Computed values

Crystal; Space group; Case; Functional; Remark; Surface energy [J/m2]
BiTe2; P-3m1; (02-21) surface; rev-vdW-DF2; perhaps lowered by a distortion; 0.33